Simulation summary

Formula & Symmetry & Method & Remark & SnPtO$_4$–GePtO$_4$ mixing energy (Cmmm endmembers as reference) [meV per atom] \\
\hline
orthorhombic ordered Sn$_{0.5}$Ge$_{0.5}$PtO$_4$ & Immm, #71 & PBEsol & doubtful: the cell and its end members may not have kept one structure & 13.38 \\